{"compound": "hcp Ru asymmetric 64° GB (8 -9 1 12)/(3 2 -5 -18) with interstitial C", "system": "number 21 of 106 candidate sites, most stable first, ranked by a machine-learned force field, solute areal density 0.8 nm⁻²", "method": "r2SCAN + Landauer transport", "remark": "this method missed its lab check on pure metals' clean boundaries", "specific resistance added to the clean boundary's [fΩ m²]": -0.001, "specific resistance [fΩ m²]": 0.690, "mean electron reflection probability (incident from the (8 -9 1 12) grain) [%]": 53.4, "mean electron reflection probability (incident from the (3 2 -5 -18) grain) [%]": 55.3, "Landauer conductance per area [×10¹⁵ S/m²]": 0.7877}
{"compound": "bcc Mo Σ9 (114)[1-10] symmetrical tilt grain boundary containing P", "system": "substitutional solute on the Mo site, 4.75 atoms nm⁻²", "method": "PBEsol + Landauer transport", "remark": "the same calculation in r2SCAN missed its lab check on pure metals' clean boundaries; may not be converged", "specific resistance added to the clean boundary's [fΩ m²]": 0.34, "specific resistance [fΩ m²]": 1.18, "mean electron reflection probability [%]": 59.9, "Landauer conductance per area [×10¹⁵ S/m²]": 0.5081}
{"compound": "O at the Σ5 (310)[001] symmetric tilt grain boundary in fcc Cu", "system": "interstitial, 1.24 solute atoms/nm²", "method": "r2SCAN + Landauer transport", "remark": "this method missed its lab check on pure metals' clean boundaries", "specific resistance added to the clean boundary's [fΩ m²]": 0.154, "specific resistance [fΩ m²]": 0.307, "mean electron reflection probability [%]": 26.0, "Landauer conductance per area [×10¹⁵ S/m²]": 0.8468}
{"compound": "C at the Σ5 (210)[001] symmetric tilt grain boundary in fcc Ir", "system": "interstitial, 6.05 solute atoms per nm²", "method": "r2SCAN + Landauer transport", "remark": "this method missed its lab check on pure metals' clean boundaries; the solute changed the boundary's structure; may not be converged", "specific resistance added to the clean boundary's [fΩ m²]": 0.468, "specific resistance [fΩ m²]": 0.923, "mean electron reflection probability [%]": 65.4, "Landauer conductance per area [×10¹⁵ S/m²]": 0.7087}
{"compound": "interstitial O at the Σ3 (112)[1-10] symmetric tilt grain boundary in CsCl-type RuAl", "system": "4.59 solute atoms per nm²", "method": "r2SCAN + Landauer transport", "remark": "this method missed its lab check on pure metals' clean boundaries", "specific resistance added to the clean boundary's [fΩ m²]": 0.632, "specific resistance [fΩ m²]": 1.29, "mean electron reflection probability [%]": 63.8, "Landauer conductance per area [×10¹⁵ S/m²]": 0.4954}
{"compound": "asymmetric high-angle Σ27 GB in fcc Rh (35.4°) with (1 -4 1) and (-11 -4 5) terminating planes and interstitial C", "system": "number 92 of 129 candidate sites, most stable first, ranked by a machine-learned force field, solute areal density 1.09 nm⁻²", "method": "LAK + Landauer transport", "remark": "the same calculation in r2SCAN missed its lab check on pure metals' clean boundaries", "specific resistance added to the clean boundary's [fΩ m²]": 0.027, "specific resistance [fΩ m²]": 0.460, "mean electron reflection probability (incident from the (1 -4 1) grain) [%]": 52.5, "mean electron reflection probability (incident from the (-11 -4 5) grain) [%]": 52.0, "Landauer conductance per area [×10¹⁵ S/m²]": 1.136}
{"compound": "F interstitial at the Σ3 (111)[1-10] symmetric tilt grain boundary of CsCl-type NiAl", "system": "solute coverage of 3.52 nm⁻²", "method": "r2SCAN + Landauer transport", "remark": "this method missed its lab check on pure metals' clean boundaries; the solute changed the boundary's structure; may not be converged", "specific resistance added to the clean boundary's [fΩ m²]": 0.551, "specific resistance [fΩ m²]": 1.25, "mean electron reflection probability [%]": 57.5, "Landauer conductance per area [×10¹⁵ S/m²]": 0.4594}